HISS gives the H-decorated O vacancy close to the interface of SiO2 on Si(001) (1.1 Å into the amorphous SiO2 from interface 1) (remark: one site in one model; one charge is only metastable; the same calculation in HSE06 missed its lab check) a defect level (+1/0) above E_V of silicon of 1.55 eV, a defect level (+1/-1) above E_V of silicon of 1.64 eV and a defect level (0/-1) above E_V of silicon of 1.73 eV.